First-principles data

Q: What does vdW-DF2 give for Mg4Cu5Zn intermetallic in P4/mmm?
A: The density of states within about 0.2 eV of the Fermi energy is 0.268 states/eV per atom.

Q: What does HSE12+SOC give for zirconium tungsten molybdenum nitride (ZrW2MoN2) in P4mm?
A: The density of states within about 0.2 eV of the Fermi energy is 0.211 states/eV per atom.

Task: estimate the LDA result for the (110) facet of MgHfNiCu intermetallic in F-43m (slab thickness = 8.8 Å).
Answer: density of states within about 0.2 eV of the Fermi energy 0.774 states/eV per atom

Task: estimate the TASK result for the AuGeP2(110) surface in I-42d (slab thickness = 9.8 Å).
Answer: density of states within about 0.2 eV of the Fermi energy 0.256 states/eV per atom

Q: What does LDA give for MgInAl intermetallic in P4/nmm?
A: The density of states within about 0.2 eV of the Fermi energy is 0.467 states/eV per atom.

Q: What does HSE06 give for a (100) film of Hf2IrCo2 (about 10 Å thick (on the ordered crystal's own axes), with Fe for the outermost Co)?
A: The density of states within about 0.2 eV of the Fermi energy is 0.384 states/eV per atom, the DOS spin polarization near EF is 29.03 % and the maximum site-projected spin moment is 3.207 Bohr magnetons.

Q: What does MS1 give for Sc2Si3 in Fdd2?
A: The density of states within about 0.2 eV of the Fermi energy is 0.352 states/eV per atom.

Task: estimate the HSE03 result for the Hf5C4N(110) surface in I4/m (slab thickness = 10.3 Å).
Answer: density of states within about 0.2 eV of the Fermi energy 0.130 states/eV per atom